mercuric bromide (HgBr2) [#164], isolated sheet, 3 layers by r2SCAN+D3(BJ) => ionization potential 7.2 eV
zirconium diselenide (ZrSe2) [#186], isolated sheet, 2 layers by LDA (VWN) => conduction-band effective mass 0.36 m₀
GdMnGe2O7 [#67], Se-on-O substitution (SeO) (next to 2 Ge), 1 in 28 by optB88-vdW+U => net spin magnetization integrated over the cell 44 μ_B, maximum site-projected spin moment 6.841 μ_B
K3F2Br [#71], Se-on-Br substitution (SeBr), 1 in 5 by r2SCAN+D4 => net spin magnetization integrated over the cell 1 μ_B, maximum site-projected spin moment 0.816 μ_B
fluorite-type PtSn2, Cr-on-Pt substitution (CrPt), 1 in 8 by LDA (remark: doubtful) => near-EF spin polarization -8.21 %
In2Ga2S3Se3 [C2], (100) surface, 19.0 Å film by mBEEF => CBM depth below vacuum 5.5 eV
Sb2SSeTe [#12], isolated sheet, 2 layers by HISS => ionization potential 5.3 eV
WAlO4 [#12], Hf-on-W substitution (HfW), 1 in 8 by DD-PBE0 => calculated maximum gap around the Fermi energy 2.500 eV, calculated energy separation between the highest filled and lowest empty states 2.500 eV